First-principles data

r²SCAN predicts that a Zn atom (with a share of the trapped electrons; neighbours O at 1.90, 1.97 and 2.48 Å; nearest metal Zn at 2.68 Å; 1.4 Å from the defect) at an O vacancy (charge 0; the missing O was bonded to 1 In and 2 Zn; nearest metals Zn at 1.4 Å, In at 1.7 Å, Zn at 1.8 Å, In at 3.2 Å and Zn at 3.5 Å) in a-InGaZnO4 (cooling rate 270 K/ps) (remark: such values missed their lab check; a learned potential made the glass; the structure isn't a minimum in HSE06) has a ⁶⁷Zn quadrupole coupling constant (C_Q) of 41.3 MHz and an EFG tensor asymmetry of 0.35.